DFT results

| Crystal | Symmetry | Case | Functional | Remark | ΔE$_{f}$ [eV per atom] | expt. |
|---|---|---|---|---|---|---|
| rhombohedral InSbSeTe$_{2}$ | R3m | two-dimensional (2D) nanosheet, 1 layer | PET-OMAD-S+D3(BJ) (machine-learned potential) | - | -0.11 | - |
| Al3InP2As2 | Pm | - | PET-OMat-S+D3(BJ) (machine-learned potential) | - | -0.38 | - |
| PtPdSi2 | P21/m | - | PET-OMAD-S (machine-learned potential) | - | -0.69 | - |
| monoclinic ZrTiO$_{4}$ | P2/c | - | PBEsol | doubtful: it includes the strain energy of another functional's geometry | -3.28 | ZrTiO4 (Pbcn): formation enthalpy -2024.1 kJ/mol, or -3.4964 eV/atom (298 K) |
| cubic LaY$_{3}$Al$_{4}$O$_{12}$ | Im$\bar{3}$m | - | PBE | - | -3.19 | - |
| rhombohedral Zr$_{5}$C$_{2}$N$_{3}$ | R$\bar{3}$m | - | r2SCAN | - | -1.65 | - |
| Zn3SSeTe | P3m1, #156 | - | PBEsol | doubtful: it includes the strain energy of another functional's geometry | -0.57 | - |
| tetragonal HfZrGe$_{2}$O$_{8}$ | I$\bar{4}$m2 | - | r2SCAN | doubtful: it includes the strain energy of another functional's geometry | -2.82 | - |
| cubic Al$_{3}$InP$_{4}$ | P$\bar{4}$3m | - | WC | - | -0.49 | - |
| orthorhombic CoWP | Pnma | - | LDA | doubtful: it includes the strain energy of another functional's geometry | -0.58 | - |
| BeZnCdTe3 | Cc | - | PET-OMAD-S (machine-learned potential) | - | -0.36 | - |
| YBiO$_{2}$Cl$_{2}$ | - | two-dimensional (2D) nanosheet | MACE-MPA-0 (machine-learned potential) | - | -2.31 | - |